crystal, space group, system, functional, magnetic moment of H [μB]
Co, "Fm-3m, cubic", "atomic H adsorbate on the (111)-oriented surface, fcc-site H* at the step with bonds to 2 Co(edge) and 1 Co(terrace), 1 H* per 7.3 Å of close-packed B step (triangular microfacet), unreconstructed vicinal (332), 11.3 Å terraces", PBEsol, 0.0